Sc2SBr2 [R-3m] by optB86b-vdW => ρ 4.15 g/cm³, energy relative to the most stable decomposition products -43 meV per atom, density of states at the Fermi level 0.40 per eV per atom
Mg31CrO32 [P4/mmm] by r2SCAN0 => ρ 3.74 g/cm³, energy relative to the most stable decomposition products 12 meV per atom